LDA run on Hf5Cr (space group Cmmm, orthorhombic) finished: computed bandgap = 0.00 eV